Calculated properties

palladium telluride (Pd5Te) in C2/m, #12, (010) surface plane, terminated by Pd5Te over Pd5Te by r²SCAN -> work function 4.90 eV
magnesium nickel oxide (Mg6NiO8) in Fm-3m, #225, neutral missing magnesium atom, magnesium chemical potential at its upper limit by r²SCAN+U -> formation energy 9.30 eV